DFT results

With r2SCAN with spin–orbit coupling, we obtain for negative charge carriers (e⁻) in Sr2PbO4 (strontium orthoplumbate) (space group Pbam) a peak τ-scaled power factor σS²/τ at 300 K of 2.6 ×10¹⁰ W/(m K² s), a peak τ-scaled power factor σS²/τ at 600 K of 7.2 ×10¹⁰ W/(m K² s) and a peak τ-scaled power factor σS²/τ at 900 K of 13 ×10¹⁰ W/(m K² s).

With r2SCAN with spin–orbit coupling, we obtain for positive charge carriers (holes) in forsterite (magnesium orthosilicate) a peak τ-scaled power factor σS²/τ at 300 K of 7.1 ×10¹⁰ W/(m K² s), a peak τ-scaled power factor σS²/τ at 600 K of 14 ×10¹⁰ W/(m K² s) and a peak τ-scaled power factor σS²/τ at 900 K of 16 ×10¹⁰ W/(m K² s).

With r2SCAN with spin–orbit coupling, we obtain for negative charge carriers (e⁻) in S1 Sc2 Si1 (space group R-3m) (remark: The undoped crystal's own electrons and holes change the coefficient by 10 μV/K or more up to 10²¹ per cm³ at 300 K, up to 10²¹ at 600 K and up to 10²¹ at 900 K, and the second set's often at heavier doping and lower temperature too. Those values hang on the overlap, and on giving electrons and holes the same relaxation time. r2SCAN can close a real gap. HSE06 gives these bands no gap) a peak τ-scaled power factor σS²/τ at 300 K of 1.1 ×10¹⁰ W/(m K² s), a peak τ-scaled power factor σS²/τ at 600 K of 4.0 ×10¹⁰ W/(m K² s) and a peak τ-scaled power factor σS²/τ at 900 K of 8.3 ×10¹⁰ W/(m K² s).

Calculations on positive charge carriers (holes) in Ga3 Rh1 (space group P42/mnm) with r2SCAN with spin–orbit coupling (remark: The undoped crystal's own electrons and holes change the coefficient by 10 μV/K or more up to 10²¹ per cm³ at 300 K, up to 10²¹ at 600 K and up to 10²¹ at 900 K, and the second set's often at heavier doping and lower temperature too. Those values, of which some even have their sign reversed, hang on the overlap, and on giving electrons and holes the same relaxation time. HSE06 gives these bands no gap) yield a peak τ-scaled power factor σS²/τ at 300 K of 2.6 ×10¹⁰ W/(m K² s), a peak τ-scaled power factor σS²/τ at 600 K of 2.3 ×10¹⁰ W/(m K² s) and a peak τ-scaled power factor σS²/τ at 900 K of 0.33 ×10¹⁰ W/(m K² s).

With r2SCAN with spin–orbit coupling, we obtain for holes in BaTl2 (space group P63/mmc) (remark: The undoped crystal's own electrons and holes change the coefficient by 10 μV/K or more up to 10²⁰ per cm³ at 300 K, up to 10²⁰ at 600 K and up to 10²¹ at 900 K, and the second set's often at heavier doping and lower temperature too. Those values, of which some even have their sign reversed, hang on the overlap, and on giving electrons and holes the same relaxation time. r2SCAN can close a real gap. HSE06 gives these bands no gap) a peak τ-scaled power factor σS²/τ at 300 K of 1.4 ×10¹⁰ W/(m K² s), a peak τ-scaled power factor σS²/τ at 600 K of 3.4 ×10¹⁰ W/(m K² s) and a peak τ-scaled power factor σS²/τ at 900 K of 4.3 ×10¹⁰ W/(m K² s).

Calculations on negative charge carriers (e⁻) in In2Te3 (indium(III) telluride) (space group Cc) with r2SCAN with spin–orbit coupling (remark: The undoped crystal's own electrons and holes change the coefficient by 10 μV/K or more up to 10¹⁸ per cm³ at 900 K, and the second set's often at heavier doping and lower temperature too. Those values hang on the gap, and on giving electrons and holes the same relaxation time. r2SCAN usually makes a gap too narrow. HSE06 gives these bands a gap of 1.03 eV) yield a peak τ-scaled power factor σS²/τ at 300 K under the constraint abs(S) ≥ 100 μV K⁻¹ of 1.4 ×10¹⁰ W/(m K² s).

With r2SCAN with spin–orbit coupling, we obtain for electrons in Bi2MoO6 (space group Cmce) (remark: The undoped crystal's own electrons and holes change the coefficient by 10 μV/K or more up to 10¹⁹ per cm³ at 600 K and up to 10¹⁹ at 900 K, and the second set's often at heavier doping and lower temperature too. Those values hang on the gap, and on giving electrons and holes the same relaxation time. r2SCAN usually makes a gap too narrow. HSE06 gives these bands a gap of 1.02 eV) a peak τ-scaled power factor σS²/τ at 300 K of 7.0 ×10¹⁰ W/(m K² s), a peak τ-scaled power factor σS²/τ at 600 K of 14 ×10¹⁰ W/(m K² s) and a peak τ-scaled power factor σS²/τ at 900 K of 19 ×10¹⁰ W/(m K² s).

With r2SCAN with spin–orbit coupling, we obtain for negative charge carriers (e⁻) in Ag6 As1 S6 Sb1 (space group R3) a peak τ-scaled power factor σS²/τ at 300 K under the constraint abs(S) ≥ 100 μV K⁻¹ of 9.1 ×10¹⁰ W/(m K² s).

With r2SCAN with spin–orbit coupling, we obtain for positive charge carriers (holes) in NASICON-type NaSn2(PO4)3 (space group R-3) (remark: The holes are so heavy that they may hop rather than move in bands, which the calculation assumes) a peak τ-scaled power factor σS²/τ at 300 K of 4.5 ×10¹⁰ W/(m K² s), a peak τ-scaled power factor σS²/τ at 600 K of 5.3 ×10¹⁰ W/(m K² s) and a peak τ-scaled power factor σS²/τ at 900 K of 5.8 ×10¹⁰ W/(m K² s).

With r2SCAN with spin–orbit coupling, we obtain for negative charge carriers (e⁻) in Li2 O2 Pd1 (space group Immm) a peak τ-scaled power factor σS²/τ at 300 K of 12 ×10¹⁰ W/(m K² s), a peak τ-scaled power factor σS²/τ at 600 K of 33 ×10¹⁰ W/(m K² s) and a peak τ-scaled power factor σS²/τ at 900 K of 54 ×10¹⁰ W/(m K² s).

With r2SCAN with spin–orbit coupling, we obtain for holes in Ga2Te2S (space group Imm2) a peak τ-scaled power factor σS²/τ at 300 K under the constraint abs(S) ≥ 100 μV K⁻¹ of 7.6 ×10¹⁰ W/(m K² s).

With r2SCAN with spin–orbit coupling, we obtain for holes in Ca2P2O7·2H2O (space group P-1) (remark: The holes are so heavy that they may hop rather than move in bands, which the calculation assumes) a peak τ-scaled power factor σS²/τ at 300 K of 6.1 ×10¹⁰ W/(m K² s), a peak τ-scaled power factor σS²/τ at 600 K of 7.0 ×10¹⁰ W/(m K² s) and a peak τ-scaled power factor σS²/τ at 900 K of 6.6 ×10¹⁰ W/(m K² s).

Calculations on negative charge carriers (e⁻) in As4 Cd1 Ga2 Sn1 (space group I-42m) with r2SCAN with spin–orbit coupling (remark: The undoped crystal's own electrons and holes change the coefficient by 10 μV/K or more up to 10¹⁸ per cm³ at 600 K and up to 10¹⁸ at 900 K, and the second set's often at heavier doping and lower temperature too. Those values hang on the gap, and on giving electrons and holes the same relaxation time. r2SCAN usually makes a gap too narrow. HSE06 gives these bands a gap of 0.57 eV) yield a peak τ-scaled power factor σS²/τ at 300 K of 0.56 ×10¹⁰ W/(m K² s), a peak τ-scaled power factor σS²/τ at 600 K of 2.3 ×10¹⁰ W/(m K² s) and a peak τ-scaled power factor σS²/τ at 900 K of 7.1 ×10¹⁰ W/(m K² s).

With r2SCAN with spin–orbit coupling, we obtain for positive charge carriers (holes) in C4H5AgN2 (space group P21/c) a peak τ-scaled power factor σS²/τ at 300 K of 9.4 ×10¹⁰ W/(m K² s), a peak τ-scaled power factor σS²/τ at 600 K of 13 ×10¹⁰ W/(m K² s) and a peak τ-scaled power factor σS²/τ at 900 K of 13 ×10¹⁰ W/(m K² s).

With HSE06 with spin–orbit coupling, we obtain for holes in wurtzite BP (space group P63mc) a peak τ-scaled power factor σS²/τ at 300 K of 5.4 ×10¹⁰ W/(m K² s), a peak τ-scaled power factor σS²/τ at 600 K of 15 ×10¹⁰ W/(m K² s) and a peak τ-scaled power factor σS²/τ at 900 K of 29 ×10¹⁰ W/(m K² s).

With r2SCAN with spin–orbit coupling, we obtain for negative charge carriers (e⁻) in Ca1 O11 P2 Ta2 (space group C2/c) a peak τ-scaled power factor σS²/τ at 300 K of 13 ×10¹⁰ W/(m K² s), a peak τ-scaled power factor σS²/τ at 600 K of 20 ×10¹⁰ W/(m K² s) and a peak τ-scaled power factor σS²/τ at 900 K of 24 ×10¹⁰ W/(m K² s).

With r2SCAN with spin–orbit coupling, we obtain for negative charge carriers (e⁻) in In3 Rh1 (space group P42/mnm) (remark: The undoped crystal's own electrons and holes change the coefficient by 10 μV/K or more up to 10²¹ per cm³ at 300 K, up to 10²¹ at 600 K and up to 10²¹ at 900 K, and the second set's often at heavier doping and lower temperature too. Those values, of which some even have their sign reversed, hang on the overlap, and on giving electrons and holes the same relaxation time. HSE06 gives these bands no gap) a peak τ-scaled power factor σS²/τ at 300 K of 0.065 ×10¹⁰ W/(m K² s), a peak τ-scaled power factor σS²/τ at 600 K of 0.71 ×10¹⁰ W/(m K² s) and a peak τ-scaled power factor σS²/τ at 900 K of 5.3 ×10¹⁰ W/(m K² s).

With r2SCAN with spin–orbit coupling, we obtain for negative charge carriers (e⁻) in ordered In0.25Al0.75Sb (space group P-43m) (remark: The undoped crystal's own electrons and holes change the coefficient by 10 μV/K or more up to 10¹⁸ per cm³ at 900 K, and the second set's often at heavier doping and lower temperature too. Those values hang on the gap, and on giving electrons and holes the same relaxation time. r2SCAN usually makes a gap too narrow. HSE06 gives these bands a gap of 1.27 eV) a peak τ-scaled power factor σS²/τ at 300 K under the constraint abs(S) ≥ 100 μV K⁻¹ of 3.2 ×10¹⁰ W/(m K² s).

Calculations on electrons in Ba3Zn5In2O11 (space group F-43m) with r2SCAN with spin–orbit coupling yield a peak τ-scaled power factor σS²/τ at 300 K of 2.2 ×10¹⁰ W/(m K² s), a peak τ-scaled power factor σS²/τ at 600 K of 6.0 ×10¹⁰ W/(m K² s) and a peak τ-scaled power factor σS²/τ at 900 K of 11 ×10¹⁰ W/(m K² s).

With r2SCAN with spin–orbit coupling, we obtain for electrons in Cu2ZnSiS4 (space group Pmn21) a peak τ-scaled power factor σS²/τ at 300 K of 12 ×10¹⁰ W/(m K² s), a peak τ-scaled power factor σS²/τ at 600 K of 34 ×10¹⁰ W/(m K² s) and a peak τ-scaled power factor σS²/τ at 900 K of 58 ×10¹⁰ W/(m K² s).

Calculations on negative charge carriers (e⁻) in PdS2 (palladium disulfide) (space group C2/m) with HSE06 with spin–orbit coupling yield a peak τ-scaled power factor σS²/τ at 300 K of 17 ×10¹⁰ W/(m K² s), a peak τ-scaled power factor σS²/τ at 600 K of 50 ×10¹⁰ W/(m K² s) and a peak τ-scaled power factor σS²/τ at 900 K of 85 ×10¹⁰ W/(m K² s).

With r2SCAN with spin–orbit coupling, we obtain for holes in TiS3 (space group Cmcm) (remark: The undoped crystal's own electrons and holes change the coefficient by 10 μV/K or more up to 10¹⁹ per cm³ at 600 K and up to 10¹⁹ at 900 K, and the second set's often at heavier doping and lower temperature too. Those values hang on the gap, and on giving electrons and holes the same relaxation time. r2SCAN usually makes a gap too narrow. HSE06 gives these bands a gap of 1.00 eV) a peak τ-scaled power factor σS²/τ at 300 K under the constraint abs(S) ≥ 100 μV K⁻¹ of 4.8 ×10¹⁰ W/(m K² s) and a peak τ-scaled power factor σS²/τ at 600 K under the constraint abs(S) ≥ 100 μV K⁻¹ of 16 ×10¹⁰ W/(m K² s).

Calculations on negative charge carriers (e⁻) in Dy1 Se2 Tl1 (space group R-3m) with r2SCAN with spin–orbit coupling yield a peak τ-scaled power factor σS²/τ at 300 K of 31 ×10¹⁰ W/(m K² s), a peak τ-scaled power factor σS²/τ at 600 K of 76 ×10¹⁰ W/(m K² s) and a peak τ-scaled power factor σS²/τ at 900 K of 110 ×10¹⁰ W/(m K² s).

Calculations on positive charge carriers (holes) in TaO2 (tantalum dioxide) (space group I41/a) with r2SCAN with spin–orbit coupling (remark: The undoped crystal's own electrons and holes change the coefficient by 10 μV/K or more up to 10¹⁹ per cm³ at 600 K and up to 10²⁰ at 900 K, and the second set's often at heavier doping and lower temperature too. Those values, of which some even have their sign reversed, hang on the gap, and on giving electrons and holes the same relaxation time. r2SCAN usually makes a gap too narrow. HSE06 gives these bands a gap of 1.32 eV; The holes are so heavy that they may hop rather than move in bands, which the calculation assumes) yield a peak τ-scaled power factor σS²/τ at 300 K of 6.9 ×10¹⁰ W/(m K² s), a peak τ-scaled power factor σS²/τ at 600 K of 15 ×10¹⁰ W/(m K² s) and a peak τ-scaled power factor σS²/τ at 900 K of 19 ×10¹⁰ W/(m K² s).